Formula & Space group & System & Theory & Remark & Scalar surface stress ½ Tr f (positive if tensile) [N/m] \\
\hline
hexagonal PbHgCa(11$\bar{2}$4) & P6$_3$/mmc & terminated by PbHgCa over PbHgCa & r²SCAN & - & 0.7 \\
tetragonal Eu$_4$As$_2$O(101) & I4/mmm & terminated by a half layer of EuO over Eu & r2SCAN+rVV10 & - & 0.8 \\
Ho3Ru2Ge3 & Cmcm & (010) surface, ending in 2 Ho over 2 Ge & r²SCAN & - & 0.8 \\
tetragonal Ni$_2$BaP$_2$(103) & I4/mmm & terminated by Ni over BaP$_2$ & r²SCAN & - & 0.2 \\
Ca2PdCu & P21/m & (100) surface, ending in 2 Ca over PdCu & r²SCAN & - & 0.7 \\
orthorhombic TbAsSe(010) & Pnma & terminated by TbAsSe over TbAsSe & r²SCAN & - & 1.2 \\
hexagonal V$_2$Sr$_3$O$_3$S$_4$(12$\bar{3}$0) & P6$_3$ & terminated by Sr (out of Sr$_2$O) over O, S, O (out of OS), S (out of OS), VS, SrO (out of Sr$_2$O) and S & r²SCAN & - & 0.2 \\
tetragonal InPt$_2$U$_2$(201) & P4/mbm & terminated by Pt over U & r²SCAN & - & 0.8 \\
orthorhombic Al$_{12}$CoMn(010) & Amm2 & terminated by 4 Al over MnCoAl$_4$ & r²SCAN & - & 1.4 \\
orthorhombic In$_2$IrSr(100) & Cmcm & terminated by In2IrSr over In2IrSr & r²SCAN & - & 0.8 \\
monoclinic C$_5$H$_9$Cl$_5$MoNO$_2$(001) & P2$_1$ & terminated by Cl (out of HCl) over H (out of HCl) and C & r2SCAN+rVV10 & - & 0.0 \\
ZrPt3Al2 & P63/mmc & (10-10) surface, ending in PtAl over ZrPt & r²SCAN & - & 2.4 \\
orthorhombic GaPdSm(001) & Pnma & terminated by Sm over Pd & r²SCAN & - & 1.6 \\
orthorhombic Al$_5$Ru$_6$W(010) & Cmmm & terminated by Ru$_2$Al$_2$ over WRu$_2$Al & r²SCAN & - & 2.3 \\
BaAg2 & P6/mmm & (10-10) surface, ending in Ag over Ba & r²SCAN & - & 0.4 \\
hexagonal Hg$_2$Y(10$\bar{1}$1) & P6/mmm & terminated by Hg over Y & r²SCAN & - & 0.8 \\
rhombohedral InCdSbTe(11$\bar{2}$0) & R3m & terminated by InCdSbTe over InCdSbTe & r2SCAN+rVV10 & - & 0.4 \\
tetragonal GaCd$_2$CuTe$_4$(001) & I$\bar{4}$2m & terminated by a half layer of Cd over 2 Te & r2SCAN+rVV10 & - & 0.1 \\
triclinic C$_8$H$_7$CoN$_3$O$_2$S$_2$(011) & P$\bar{1}$ & terminated by S over C & r2SCAN+rVV10 & - & 0.2 \\
hexagonal Zr$_5$Sb$_3$S(11$\bar{2}$2) & P6$_3$/mcm & terminated by Sb over 2 Zr & r²SCAN & - & 1.5 \\
rhombohedral TiScN$_2$(10$\bar{1}$4) & R$\bar{3}$m & terminated by TiScN2 over TiScN2 & r²SCAN & - & 3.5 \\
SnO & Cmce & (110) surface, ending in O over Sn, pattern: 1 of 2 that end so & r2SCAN+rVV10 & - & -0.1 \\
orthorhombic chromium nitride (CrN) & Immm & (011) facet, terminated by a half layer of Cr over N & r²SCAN & - & 0.1 \\
hexagonal strontium digallide (SrGa$_2$) & P6/mmm & (10$\bar{1}$0) facet, terminated by a half layer of Sr over Ga & r²SCAN & - & -0.2 \\
La2Ni3 & Cmce & (001) surface, ending in half a plane of Ni over La & r²SCAN & - & 1.9 \\
ThCr2Si2-type Pd$_2$SrSb$_2$(101) & - & terminated by a half layer of Sr over Pd & r²SCAN & - & 0.7 \\
rhombohedral LuTlSe$_2$(0001) & R$\bar{3}$m & terminated by a half layer of Tl over Se & r2SCAN+rVV10 & - & 0.3 \\
orthorhombic Ga$_2$Rh$_4$La$_3$Si$_2$(100) & Immm & terminated by Ga2Rh4La3Si2 over Ga2Rh4La3Si2 & r²SCAN & - & 1.3 \\
shandite-type Sn$_2$Rh$_3$S$_2$(10$\bar{1}$1) & - & terminated by a half layer of RhSn over S & r²SCAN & - & 1.4 \\
monoclinic PdBa$_2$P$_3$(010) & P2$_1$/c & terminated by P over PdP$_2$ & r2SCAN+rVV10 & - & 0.2 \\
orthorhombic dimolybdenum nitride (Mo$_2$N) & Pbcn & (001) facet, terminated by Mo over N & r²SCAN & - & 3.5 \\
NdTiO3 & Pnma & (100) surface, ending in 2 O over Nd & r2SCAN+U & 4f levels left out & 1.1 \\